Relaxed structures from a DFT study of interstitial O near the interface of amorphous HfO2 on amorphous Al2O3

They can include metastable forms and reference structures, such as a clean host or a free molecule. Learned potentials proposed many of the starting structures, and made any amorphous part.

A periodic cell (Al52Hf40O159, charge -1, net moment 1 μB), relaxed in r2SCAN:
251
Lattice="11 0 0 0 11 0 0 0 23.3476" pbc="T T T"
Al 3.388 7.151 0.049
O 0.824 4.517 0.125
Hf 0.124 6.559 0.24
Hf 4.776 2.315 0.435
Hf 1.288 9.504 0.365
O 2.504 0.174 0.539
O 9.749 3.094 0.506
O 3.823 5.439 0.543
O 7.209 7.278 0.583
Hf 8.256 1.85 0.833
Hf 4.597 10.004 0.944
Hf 8.144 8.949 1.107
O 1.813 7.594 1.186
O 10.134 8.234 1.157
O 4.507 7.81 1.347
O 8.671 10.985 1.502
O 7.552 4.987 1.558
O 1.061 1.937 1.675
O 6.384 9.831 1.8
Hf 5.418 5.816 1.869
O 4.476 1.167 2.009
O 5.141 3.763 1.971
O 10.277 5.659 2.008
Hf 0.144 3.77 2.139
O 0.964 9.836 2.375
O 7.127 1.764 2.64
O 3.515 9.937 2.623
Hf 2.419 0.723 2.763
O 1.71 4.399 3.048
Hf 2.972 8.004 3.07
Hf 10.742 8.288 3.156
O 8.498 9.019 3.182
Hf 8.487 5.254 3.306
O 3.972 6.281 3.349
Hf 7.439 10.887 3.381
O 9.6 3.468 3.498
O 6.674 6.47 3.466
Hf 5.334 2.628 3.68
O 1.268 7.146 3.713
O 3.526 1.825 4.149
O 9.463 6.935 4.189
O 7.151 3.979 4.324
O 1.306 0.853 4.444
O 9.005 0.552 4.5
O 4.545 4.221 4.636
Hf 2.626 5.178 4.62
Hf 7.489 7.922 4.738
O 6.415 9.756 4.753
O 3.24 8.587 4.938
Hf 8.424 2.511 5.048
O 10.818 9.141 4.965
O 6.485 1.573 5.17
Hf 10.813 0.094 5.479
O 1.94 3.522 5.588
Hf 5.713 5.552 5.686
O 7.739 6.064 5.796
O 5.766 7.59 5.844
Hf 4.658 9.29 6.044
O 4.212 0.272 6.084
Hf 2.66 1.631 6.133
O 10.046 5.063 6.114
O 1.317 6.044 6.058
Hf 10.519 7.168 6.102
O 10.307 2.085 6.18
O 8.625 8.587 6.221
O 3.805 5.92 6.442
O 1.432 0.014 6.842
O 8.098 3.16 6.904
O 4.356 2.812 7.045
Hf 0.637 4.127 7.015
Hf 5.669 1.242 7.236
O 0.912 8.204 7.325
O 9.914 10.618 7.387
O 7.747 0.821 7.537
O 6.252 4.975 7.547
Hf 8.415 5.09 7.491
Hf 7.934 9.834 7.56
Hf 2.543 6.956 7.676
O 5.897 10.116 7.698
O 1.581 2.422 7.84
O 3.698 8.697 7.838
O 9.597 6.892 7.864
Hf 9.452 1.791 8.086
O 10.056 3.814 8.415
O 1.496 5.332 8.411
Hf 0.631 9.934 8.379
O 3.816 0.77 8.636
Hf 4.897 3.982 8.715
O 5.989 2.296 9.013
O 4.119 5.87 9.327
O 10.961 0.802 9.38
O 8.383 9.243 9.352
Hf 4.244 9.933 9.44
O 8.338 5.475 9.532
Hf 2.182 1.648 9.625
O 3.152 3.501 9.702
O 2.096 10.341 9.76
O 2.247 7.307 9.937
Hf 9.417 7.327 9.858
O 10.983 8.662 9.912
O 8.863 2.19 9.989
O 5.762 8.445 10.013
Hf 2.168 5.224 10.309
O 5.787 10.92 10.449
O 0.75 3.785 10.522
Hf 9.54 4.066 10.523
O 5.562 3.939 10.84
Hf 4.489 7.146 10.879
Hf 5.588 1.849 11.032
O 10.494 6.038 10.997
Hf 7.221 9.6 11.043
Hf 10.105 0.883 11.32
O 3.679 1.456 11.258
O 3.612 8.969 11.253
Hf 1.485 8.918 11.385
O 8.342 7.838 11.461
O 1.232 1.454 11.586
O 8.132 0.337 11.735
O 8.167 4.405 12.036
O 3.186 5.938 12.04
O 6.093 6.496 12.027
O 10.134 2.747 12.134
Al 6.439 4.748 12.089
O 10.882 10.112 12.068
Al 0.845 3.189 12.191
Al 2.685 1.226 12.743
Al 10.709 6.271 12.759
O 1.061 7.456 12.819
O 6.312 2.025 12.874
O 0.643 4.795 13.048
Al 7.465 7.31 12.96
O 6.875 9.08 12.964
O 2.057 10.396 13.099
O 2.22 2.946 13.312
Al 7.974 1.332 13.365
O 9.035 6.304 13.534
O 9.753 0.742 13.623
Al 2.686 6.589 13.657
O 4.086 0.676 13.763
Al 0.265 10.647 13.83
O 6.519 4.653 13.869
Al 8.301 4.536 13.961
O 3.456 8.162 13.989
Al 3.466 9.973 14.197
O 8.556 2.807 14.304
O 7.041 0.395 14.558
Al 5.481 1.372 14.634
Al 1.468 4.066 14.622
O 4.287 5.908 14.608
Al 6.848 9.646 14.646
O 6.745 7.348 14.738
O 0.86 1.182 14.769
Al 10.177 2.105 14.833
Al 4.859 7.578 15.036
O 1.807 5.825 15.08
O 5.141 9.476 15.114
O 10.768 3.807 15.247
Al 5.345 4.64 15.179
O 10.774 9.631 15.182
O 5.162 2.924 15.509
O 8.209 9.181 15.681
O 2.842 10.559 15.75
O 8.328 5.223 15.796
O 2.284 3.169 15.945
Al 8.186 7.294 15.918
Al 2.178 1.237 15.973
O 9.961 7.045 16.197
O 9.675 1.241 16.287
O 5.14 0.691 16.366
Al 10.095 5.036 16.415
Al 9.26 10.475 16.39
Al 10.993 8.47 16.489
O 4.43 7.704 16.747
Al 1.96 6.186 16.814
Al 4.358 10.125 16.81
O 5.856 5.059 16.888
O 1.555 7.884 17.172
Al 5.35 2.156 17.297
Al 7.54 4.516 17.308
O 7.056 2.748 17.495
O 0.487 5.402 17.451
O 7.427 7.288 17.547
Al 8.631 1.871 17.562
O 9.325 3.855 17.637
O 10.333 9.725 17.631
O 8.052 0.135 17.652
O 2.533 1.53 17.663
Al 2.507 3.362 17.709
O 3.1 5.279 17.786
Al 5.734 7.796 17.885
O 5.707 9.56 18.015
O 3.132 10.043 18.186
O 4.275 3.316 18.357
Al 4.827 5.112 18.355
Al 2.223 8.666 18.65
Al 7.103 10.268 18.796
O 4.87 1.228 18.881
O 1.23 3.531 18.982
O 7.804 5.157 18.993
Al 3.003 0.549 19.19
O 9.257 1.993 19.208
Al 0.311 5.066 19.203
O 5.336 6.653 19.169
Al 10.806 10.405 19.211
Al 8.139 6.968 19.259
O 1.023 0.599 19.499
Al 8.869 3.781 19.534
O 9.863 6.849 19.52
O 7.803 8.854 19.569
O 0.768 8.993 19.623
O 1.249 6.296 20.005
O 3.134 7.954 19.967
O 6.88 0.361 20.235
Al 1.114 2.22 20.18
O 5.46 4.452 20.183
O 2.848 2.002 20.308
Al 4.064 3.24 20.337
O 9.597 10.76 20.426
O 10.292 4.273 20.497
Al 0.112 7.607 20.456
Al 8.399 1.27 20.59
O 3.829 10.615 20.635
Al 2.817 6.355 20.818
O 7.921 3.047 20.869
Al 5.793 6.093 20.942
O 7.351 6.958 20.982
O 3.09 4.565 21.114
Al 5.336 0.38 21.219
Al 4.06 8.902 21.177
Al 7.331 8.699 21.265
O 5.125 2.314 21.464
Al 6.465 3.505 21.638
O 5.744 9.332 21.601
O 4.404 6.96 21.733
O 0.541 2.424 21.877
O 0.162 8.122 22.171
Al 9.66 10.612 22.162
Al 10.437 3.875 22.333
O 8.631 1.025 22.354
O 6.443 5.107 22.395
O 2.021 6.361 22.444
O 8.487 9.313 22.463
O 9.516 5.547 22.708
O 3.197 8.954 22.821
Al 2.584 4.566 22.887
O 0.185 10.973 22.919
O 5.251 0.426 23.02
O 2.892 2.808 23.234
Al 1.421 1.556 23.274
O 6.722 2.736 23.308
Al 7.837 5.746 23.296

A periodic cell (Al52Hf40O159, charge -2), relaxed in r2SCAN:
251
Lattice="11 0 0 0 11 0 0 0 23.3476" pbc="T T T"
Al 7.75 5.78 0.034
O 0.755 4.659 0.174
Hf 10.987 6.699 0.378
O 2.311 0.141 0.547
Hf 4.682 2.346 0.461
O 9.651 3.146 0.576
O 3.833 5.485 0.552
O 6.852 7.228 0.661
Hf 8.149 1.885 0.828
Hf 4.367 10.118 1.042
Hf 7.846 8.948 1.098
O 9.64 8.042 1.248
O 1.213 8.231 1.322
O 8.464 10.973 1.417
O 4.292 7.861 1.456
O 7.489 5.025 1.641
O 0.968 2 1.694
Hf 5.372 5.848 1.944
O 6.155 9.866 1.915
O 4.296 1.155 1.968
O 5.068 3.776 1.992
O 10.198 5.624 2.061
Hf 0.073 3.804 2.206
O 7.004 1.785 2.589
O 3.222 9.987 2.715
Hf 2.213 0.776 2.845
Hf 10.652 8.56 3.049
O 1.651 4.437 3.116
Hf 2.83 8.029 3.103
O 8.363 9.124 3.192
O 0.502 10.402 3.158
Hf 8.466 5.294 3.396
O 3.869 6.298 3.362
Hf 7.32 10.93 3.418
O 9.552 3.478 3.547
O 6.58 6.472 3.558
Hf 5.322 2.647 3.692
O 1.092 7.3 3.725
O 9.404 7.039 4.12
O 3.582 1.776 4.183
O 8.969 0.572 4.446
O 7.109 3.954 4.369
O 1.287 1.294 4.562
O 4.563 4.249 4.627
Hf 2.675 5.157 4.653
Hf 7.494 7.958 4.745
O 6.367 9.765 4.812
O 3.263 8.516 4.969
O 6.494 1.518 5.127
Hf 8.444 2.501 5.069
O 10.679 9.05 5.096
Hf 10.868 0.061 5.219
O 2.056 3.547 5.669
Hf 5.774 5.555 5.657
O 7.818 6.009 5.703
O 5.807 7.571 5.912
O 10.101 5.002 6.024
O 1.371 6.037 6.04
Hf 10.608 7.171 5.975
Hf 2.672 1.616 6.122
O 10.303 2.053 6.142
Hf 4.676 9.256 6.063
O 4.218 0.236 6.151
O 8.536 8.513 6.304
O 3.865 5.866 6.49
O 1.464 10.936 6.681
O 8.131 3.155 6.923
O 4.435 2.816 7.008
Hf 0.665 4.104 6.99
Hf 5.711 1.225 7.192
O 0.989 8.18 7.295
O 9.945 10.614 7.344
Hf 8.501 5.086 7.442
O 7.778 0.819 7.464
O 6.349 5.021 7.534
Hf 7.981 9.834 7.576
Hf 2.585 6.929 7.675
O 5.928 10.109 7.741
O 1.611 2.353 7.845
O 9.724 6.838 7.803
O 3.746 8.665 7.869
Hf 9.51 1.736 8.025
Hf 0.692 9.934 8.256
O 10.129 3.773 8.393
O 1.544 5.285 8.391
Hf 4.958 4.016 8.62
O 3.941 0.803 8.732
O 6.077 2.335 8.933
O 4.167 5.871 9.301
O 8.471 9.197 9.344
O 0.044 0.768 9.356
Hf 4.33 9.914 9.426
O 8.434 5.439 9.498
Hf 2.236 1.64 9.645
O 3.25 3.478 9.665
O 2.162 10.318 9.696
Hf 9.519 7.272 9.797
O 2.254 7.26 9.907
O 0.047 8.655 9.858
O 8.923 2.13 9.952
O 5.841 8.419 10.022
Hf 2.222 5.176 10.277
O 0.863 3.684 10.54
Hf 9.612 3.989 10.48
O 5.901 10.902 10.473
O 5.64 3.954 10.784
Hf 5.597 1.855 10.859
O 10.614 5.967 10.943
Hf 4.575 7.101 10.86
Hf 7.327 9.548 11.023
O 3.658 8.92 11.211
Hf 10.245 0.794 11.272
O 3.728 1.474 11.299
Hf 1.544 8.833 11.289
O 8.446 7.77 11.426
O 1.313 1.384 11.624
O 8.31 0.231 11.746
O 8.274 4.386 12.01
Al 6.545 4.703 12.044
O 3.234 5.906 11.984
O 6.182 6.448 12.003
O 10.192 2.66 12.086
O 0.041 10.065 12.094
Al 0.903 3.12 12.234
O 6.499 2.029 12.669
Al 10.783 6.205 12.711
Al 2.773 1.154 12.79
O 1.126 7.393 12.769
Al 7.564 7.26 12.928
O 7.002 9.031 12.942
O 0.678 4.72 13.09
Al 8.173 1.299 13.29
O 2.164 10.452 13.331
O 2.249 2.854 13.404
O 9.132 6.253 13.517
Al 2.737 6.56 13.601
O 4.276 0.614 13.71
O 9.88 0.706 13.67
O 6.609 4.511 13.834
Al 0.376 10.623 13.883
Al 8.403 4.502 13.956
O 3.465 8.138 14.005
Al 5.673 1.509 14.185
O 8.673 2.773 14.269
O 4.403 5.809 14.411
Al 3.637 9.968 14.378
O 7.075 0.442 14.497
Al 6.879 9.675 14.579
Al 1.542 4.047 14.705
O 6.81 7.196 14.666
Al 10.25 2.083 14.922
Al 4.91 7.498 14.941
O 0.879 1.154 14.961
Al 5.401 4.565 15.1
O 1.979 5.791 15.064
O 5.253 9.342 15.053
O 10.826 9.589 15.196
O 5.258 2.739 15.408
O 10.849 3.789 15.361
O 8.222 9.156 15.594
O 8.439 5.16 15.788
Al 8.177 7.302 15.873
O 3.164 10.805 15.915
O 2.406 3.142 16.035
Al 2.189 1.31 16.115
O 9.943 7.075 16.221
O 9.649 1.201 16.321
Al 9.271 10.411 16.348
Al 10.258 5.194 16.435
Al 0.033 8.452 16.52
O 4.249 7.247 16.6
Al 2.36 6.297 16.783
O 5.831 4.829 16.854
Al 5.548 2.433 17.203
O 1.608 7.926 17.174
O 7.292 2.859 17.349
Al 7.612 4.661 17.303
O 0.75 5.558 17.328
O 7.247 7.211 17.411
Al 3.998 10.68 17.516
O 7.974 -0.001 17.57
O 5.428 0.75 17.553
Al 8.536 1.653 17.572
O 10.303 9.72 17.614
O 2.637 1.467 17.825
Al 2.611 3.347 17.813
Al 5.483 7.711 17.764
O 3.19 5.171 17.905
O 9.629 4.419 17.965
O 5.241 9.41 18.003
O 4.415 3.173 18.422
O 2.564 10.121 18.42
Al 4.893 4.992 18.454
Al 6.624 10.452 18.564
Al 1.926 8.591 18.791
O 1.208 3.57 18.906
Al 0.216 5.064 18.979
O 7.564 5.136 19.029
O 9.15 2.09 19.133
O 5.321 6.613 19.109
Al 7.877 7.061 19.186
Al 10.595 10.417 19.243
O 7.458 8.973 19.353
O 0.609 0.829 19.5
O 9.588 6.839 19.464
Al 2.416 0.479 19.643
Al 8.828 3.896 19.576
O 0.426 8.914 19.642
O 1.06 6.299 20.045
O 3.025 7.999 20.017
O 4.127 0.004 20.112
O 6.773 0.552 20.077
Al 0.795 2.473 20.251
O 5.254 4.475 20.274
Al 8.311 1.328 20.538
O 2.559 2.085 20.463
Al 3.842 3.276 20.508
O 10.346 4.153 20.544
Al 10.805 7.509 20.457
O 9.387 10.763 20.464
O 7.846 3.102 20.847
Al 5.752 6.118 20.913
Al 2.668 6.422 20.892
O 7.219 7.108 20.923
Al 3.746 9.389 20.988
Al 7.107 8.854 21.079
Al 5.394 0.459 21.232
O 2.846 4.622 21.23
O 2.074 10.252 21.163
O 5.535 9.505 21.394
O 5.025 2.346 21.476
Al 6.388 3.538 21.635
O 4.352 6.81 21.677
O 0.403 2.453 22.024
O 10.882 8.103 22.137
Al 9.403 10.629 22.23
O 8.436 1.088 22.324
O 6.497 5.145 22.321
Al 10.37 3.952 22.435
O 8.174 9.35 22.445
O 2.001 6.653 22.628
O 9.425 5.61 22.751
O 3.42 8.983 22.814
Hf 1.347 9.553 22.872
O 5.12 0.441 23.019
Al 2.503 4.648 23.009
O 10.938 10.945 22.995
Al 1.319 1.582 23.328
O 6.62 2.789 23.307
O 2.807 2.873 23.305
Al 3.651 7.199 23.252

A periodic cell (Al52Hf40O159, charge -2), relaxed in r2SCAN:
251
Lattice="11 0 0 0 11 0 0 0 23.3476" pbc="T T T"
O 6.773 2.739 0.035
Al 3.377 7.096 0.014
O 0.831 4.514 0.069
Al 7.932 5.728 0.106
Hf 0.17 6.558 0.179
Hf 1.297 9.486 0.376
O 2.508 0.17 0.537
Hf 4.764 2.471 0.483
O 9.797 3.101 0.511
O 3.828 5.377 0.475
Hf 4.69 9.938 0.747
O 7.279 7.237 0.766
Hf 8.311 1.849 0.878
O 10.2 8.293 1.112
Hf 8.186 8.962 1.096
O 1.826 7.518 1.169
O 4.517 7.749 1.286
O 8.716 10.982 1.562
O 1.077 1.93 1.685
O 7.693 4.933 1.672
O 6.415 9.863 1.742
Hf 5.474 5.866 1.832
O 5.22 3.846 2.014
O 10.449 5.79 2.027
O 4.452 1.358 2.062
Hf 0.181 3.797 2.108
O 1.105 9.687 2.425
O 3.648 9.943 2.503
Hf 2.493 0.692 2.741
O 7.183 1.765 2.704
O 1.773 4.344 3.013
Hf 3.033 8.046 3.001
Hf 10.836 8.066 3.092
O 8.47 8.962 3.16
O 4.017 6.303 3.322
Hf 7.435 10.851 3.36
O 9.636 3.462 3.494
Hf 8.478 5.208 3.465
O 6.647 6.429 3.509
Hf 5.329 2.628 3.691
O 1.411 7.036 3.723
O 3.536 1.794 4.198
O 9.492 6.907 4.201
O 1.32 0.795 4.41
O 7.146 3.934 4.379
O 9.002 0.465 4.508
O 4.525 4.222 4.629
Hf 2.619 5.224 4.568
Hf 7.497 7.918 4.725
O 6.41 9.731 4.743
O 3.28 8.647 4.867
O 10.863 9.029 4.893
Hf 8.44 2.428 5.023
O 6.469 1.545 5.187
Hf 10.839 10.99 5.423
O 1.945 3.534 5.565
Hf 5.705 5.555 5.637
O 7.763 6.021 5.735
O 5.802 7.587 5.883
Hf 4.665 9.276 6.04
O 4.2 0.247 6.112
Hf 2.645 1.617 6.104
O 10.307 2.014 6.125
O 10.046 5.04 6.083
O 1.308 6.038 6.065
Hf 10.516 7.167 6.11
O 8.639 8.564 6.207
O 3.803 5.946 6.408
O 1.428 10.979 6.818
O 8.123 3.117 6.875
O 4.348 2.791 7.036
Hf 0.65 4.126 6.985
Hf 5.671 1.222 7.214
O 0.914 8.187 7.322
O 9.921 10.563 7.356
O 7.76 0.785 7.515
O 6.258 4.954 7.496
Hf 8.416 5.046 7.458
Hf 7.934 9.804 7.555
Hf 2.545 6.936 7.673
O 5.9 10.103 7.704
O 1.559 2.405 7.815
O 3.688 8.685 7.824
O 9.579 6.864 7.856
Hf 9.476 1.751 8.037
O 10.065 3.785 8.379
O 1.486 5.319 8.406
Hf 0.635 9.915 8.368
O 3.814 0.754 8.65
Hf 4.904 3.973 8.679
O 5.998 2.283 8.986
O 10.957 0.766 9.348
O 4.117 5.86 9.299
O 8.364 9.214 9.353
Hf 4.231 9.912 9.435
O 8.327 5.432 9.502
Hf 2.181 1.647 9.6
O 3.152 3.501 9.656
O 2.097 10.311 9.754
O 8.856 2.151 9.935
O 2.258 7.289 9.927
Hf 9.402 7.294 9.853
O 10.973 8.624 9.889
O 5.742 8.425 10.001
Hf 2.164 5.202 10.296
O 0.761 3.746 10.508
Hf 9.548 4.017 10.478
O 5.761 10.893 10.469
O 5.573 3.942 10.793
Hf 4.474 7.123 10.87
Hf 5.591 1.839 10.996
O 10.491 5.995 10.965
Hf 7.199 9.56 11.051
O 3.672 1.507 11.227
Hf 10.086 0.833 11.282
O 3.602 8.94 11.278
Hf 1.463 8.896 11.371
O 1.227 1.418 11.536
O 8.344 7.81 11.472
O 8.117 0.3 11.708
O 8.196 4.373 11.987
Al 6.484 4.757 12.009
O 3.183 5.903 12.038
O 6.101 6.499 12.001
O 10.869 10.089 12.03
O 10.108 2.687 12.079
Al 0.813 3.121 12.172
Al 2.693 1.182 12.691
Al 10.698 6.227 12.732
O 1.066 7.391 12.742
O 6.325 2.034 12.825
O 0.587 4.72 13.027
Al 7.467 7.285 12.992
O 6.87 9.048 12.981
O 2.032 10.422 13.066
Al 7.955 1.282 13.344
O 2.129 2.838 13.353
O 9.038 6.25 13.516
O 9.727 0.696 13.62
Al 2.647 6.58 13.65
O 4.117 0.614 13.663
O 6.558 4.705 13.788
Al 0.239 10.605 13.832
Al 8.323 4.508 13.927
O 3.356 8.143 14.096
Al 3.414 9.959 14.167
O 8.518 2.772 14.279
O 6.973 0.362 14.51
Al 5.448 1.427 14.555
Al 1.37 4.023 14.607
O 4.243 5.924 14.596
Al 6.782 9.613 14.671
O 6.745 7.382 14.798
O 0.72 1.122 14.932
Al 10.076 2.006 14.913
O 0.014 9.337 14.946
Al 5.351 4.651 15.041
O 1.683 5.806 15.024
Al 4.823 7.56 15.14
O 5.048 9.434 15.118
O 5.043 2.99 15.335
O 10.683 3.749 15.257
O 2.812 10.649 15.695
O 8.295 5.22 15.83
O 8.147 9.226 15.767
Al 2.138 1.296 15.988
O 2.177 3.178 15.96
Al 8.131 7.328 16.055
O 5.103 0.836 16.254
O 9.391 1.17 16.327
O 9.893 7.09 16.262
Al 9.983 4.919 16.444
Al 10.918 8.541 16.434
O 5.88 5.091 16.706
Al 1.673 6.222 16.735
Al 4.317 10.325 16.694
Al 8.863 10.51 16.728
O 4.638 7.391 16.924
O 1.489 7.922 17.164
Al 7.449 4.471 17.303
Al 5.22 2.196 17.373
O 6.928 2.767 17.489
O 0.31 5.383 17.507
O 2.788 1.595 17.619
Al 8.491 1.92 17.647
O 9.237 3.706 17.599
O 2.907 5.353 17.59
O 5.679 9.678 17.591
O 10.275 9.83 17.578
Al 2.625 3.438 17.671
O 7.467 7.403 17.743
Al 4.627 5.73 17.763
O 7.821 0.217 17.954
O 3.164 10.072 18.133
Al 5.837 8.064 18.228
O 4.333 3.556 18.336
Al 2.236 8.712 18.614
O 5.083 1.029 18.82
Al 6.386 10.728 18.877
O 1.369 3.504 18.971
O 7.893 5.108 18.973
Al 3.251 0.58 19.134
Al 0.496 4.992 19.22
O 5.283 6.579 19.188
Al 10.83 10.485 19.178
O 9.171 2 19.283
Al 8.139 6.816 19.317
O 1.075 0.671 19.409
Al 8.925 3.765 19.584
O 0.814 9.091 19.584
O 9.72 7.28 19.657
O 6.505 9.09 19.709
O 1.239 6.395 19.924
O 3.172 8.025 19.942
Al 1.313 2.203 20.189
Al 4.239 3.399 20.219
O 3.057 2.012 20.26
O 5.733 4.409 20.388
O 10.369 4.367 20.442
Al 0.138 7.735 20.447
O 9.599 10.722 20.41
O 6.841 0.483 20.559
Al 8.419 1.27 20.71
Al 2.846 6.405 20.744
O 4.003 10.592 20.656
Al 5.801 6.071 20.95
O 7.302 7.06 20.909
O 3.12 4.614 20.991
O 8.149 3.15 21.111
Al 4.118 8.894 21.24
Al 5.234 0.715 21.295
Al 7.082 8.784 21.348
O 5.119 2.487 21.569
O 4.395 6.952 21.701
O 0.585 2.427 21.822
Al 6.58 3.593 21.759
Al 9.697 10.529 22.142
O 0.218 8.192 22.165
Al 10.414 3.855 22.295
O 5.63 9.162 22.259
O 8.741 0.981 22.439
O 2.017 6.343 22.363
O 8.44 9.287 22.411
O 6.507 5.21 22.566
O 9.536 5.547 22.71
Al 2.586 4.551 22.788
O 3.108 8.906 22.791
O 0.212 10.96 22.909
O 5.179 0.571 23.064
O 2.865 2.809 23.193
Al 1.423 1.548 23.281
